First-principles data

[ωB97X-D3(BJ)] Pt(acac)2 + SiHCl3 → Pt(SiCl3)(acac) + Hacac (gas-phase silylation), Hacac: acetylacetone (enol), acac: acetylacetonate: transition-state entropy at 298 K and 1 bar (relative to the separated reactants, singlet path, step 2 of 2) = -157.0 J/(mol K), zero-point contribution to the transition-state enthalpy (relative to the separated reactants, singlet path, step 2 of 2) = -3.4 kJ/mol
[ωB97X-D3(BJ)] abstraction reaction HfI4 + SiCl3 → HfI3 + SiCl3I in the gas phase: transition-state entropy at 298 K and 1 bar (relative to the separated reactants, doublet path) = -153.2 J/(mol K), zero-point contribution to the transition-state enthalpy (relative to the separated reactants, doublet path) = 1.2 kJ/mol
[ωB97X-D3(BJ)] the gas-phase ligand exchange Ti(N(CH3)2)4 + SiH2I2 → Ti(N(CH3)2)3I + SiH2IN(CH3)2: transition-state entropy at 298 K and 1 bar (relative to the separated reactants, singlet path) = -231.4 J/(mol K), zero-point contribution to the transition-state enthalpy (relative to the separated reactants, singlet path) = 13.8 kJ/mol